Computed values

When ordered Sn0.1Ge0.6Si0.3 [Cm, No. 8] (+1.2% [100] uniaxial strain) is calculated with GGA-PBEsol, the unit cell dimension a is 13.47 Å, the unit-cell edge length b is 4.008 Å, the c-axis lattice parameter is 9.863 Å, the density is 4.597 g/cm³, the mean nearest-neighbour distance is 2.432 Å and the shortest center-to-vertex distance in the Ge coordination polyhedron is 2.406 Å.